DFT results

ZrSiO4 (I41/amd), P on Si's site next to Y on Zr's site, charge 0, C2v symmetry by RPBE at r²SCAN's lattice => mean separation of the defect's phosphorus atom from 4 neighbouring oxygen atoms 1.548 angstrom